Calculated properties

r2SCAN+U predicts that cubic V2Sm2O7 (No. 227) (remark: 4f moments left out) has a total magnetic moment per atom of 0.18 Bohr magnetons per atom.
B3LYP gives triclinic W8NiBa7O32 (No. 1) (remark: the magnetic order is undecided) a largest atomic magnetic moment of 1.66 μ_B and a saturation magnetic polarisation J_s of 0.03 T.
r2SCAN meta-GGA predicts that triclinic IrNb8Ta7C16 (No. 2) has a total magnetic moment per atom of 0.00 Bohr magnetons per atom.
HSE06 hybrid DFT predicts that PtIn7Se20 (P1) has a computed minimum direct energy gap of 1.24 eV.
r2SCAN meta-GGA gives the (104) surface of Mg4CuIn3 (P4/mmm) an E_vac − E_F of 3.86 eV.
G0W0 from r2SCAN (with r2SCAN's spin-orbit coupling added) predicts that orthorhombic GaSbSe3 (No. 36) has a minimum vertical band gap from one-shot GW with spin-orbit coupling of 2.04 eV and a computed difference between the direct and fundamental band gaps (G0W0+SOC) of 0.11 eV.
r2SCAN+rVV10 gives triclinic CuPbF6 (No. 2) a shear modulus μ of 23 GPa and an E of 56 GPa.
r2SCAN meta-GGA gives tetragonal BeCd3S4 (No. 121) a formation energy from the elements of -0.89 eV per atom.
r2SCAN meta-GGA predicts that Sc3Al2B2 (Cmmm) has a ρ of 3.31 g/cc, an E_hull (compound itself excluded from the hull) of 25 meV per atom, an atomisation energy per atom of 5.16 eV per atom and a DOS(E_F) of 0.30 per eV per atom.
r2SCAN meta-GGA gives tetragonal Al5Mn3 (No. 123) an average volume per atom of 14.2 Å^3/atom.
r2SCAN meta-GGA gives the (1 1 0) facet of monoclinic RhNb (No. 10) a surface energy γ of 2.39 J/m^2.
r2SCAN meta-GGA predicts that the (1 1 1) facet of cubic ZnNi3 (No. 221) has an E_vac − E_F of 4.81 eV.
r2SCAN meta-GGA predicts that TiMnIr2 (P4/mmm) has a total magnetic moment per atom of 0.00 Bohr magnetons per atom.
evGW0 gives cubic BiAuBa2 (No. 225) a computed VBM–CBM gap of 1.06 eV.
r2SCAN meta-GGA predicts that ε-FeSi (without spin polarization) has a ρ of 6.53 g/cc and an atomisation energy per atom of 4.94 eV per atom. In the lab, FeSi (P213) shows a density of 6.1 g/cm³ (300 K).
r2SCAN+rVV10 gives orthorhombic SnAg2Te2S (No. 36) an incompressibility of 46 GPa.
r2SCAN meta-GGA gives CaCu5-type Fe5Y a ρ of 6.82 g/cc, an E_hull (compound itself excluded from the hull) of 21 meV per atom, an atomisation energy per atom of 4.57 eV per atom and a DOS(E_F) of 0.81 per eV per atom.
r2SCAN+rVV10 predicts that tetragonal Ir5FeMg2B2 (No. 127) has a formation energy from the elements of -0.47 eV per atom.
HSE06, as a correction to r2SCAN+rVV10 predicts that the (10-14) facet of dolomite-type MgCdC2O6 has an ionisation potential at the HSE06 level of 8.10 eV and an electron affinity (EA) from the HSE06 hybrid functional of 2.31 eV.
r2SCAN meta-GGA predicts that BaInIO6 (P312) has a total magnetic moment per atom of 0.00 Bohr magnetons per atom.
r2SCAN+rVV10 gives half-Heusler BiPdSc an incompressibility of 100 GPa.
HSE06 hybrid DFT gives tetragonal CuGdLiTe4 (No. 129) a computed VBM–CBM gap of 0.00 eV.
r2SCAN meta-GGA gives a neutral O vacancy in Na4BaGe2Si10B2O30 (P-1) (O-rich) an energy of formation of 5.04 eV.
HSE06 (on a learned potential's structures, which DFT didn't relax again where its forces were small, with any size correction from that potential's own relaxations, and in HSE06's lattice) gives cubic Zn2Ge3O8 (No. 212) a 3D migration barrier of interstitial H (HSE06) of 1.493 eV.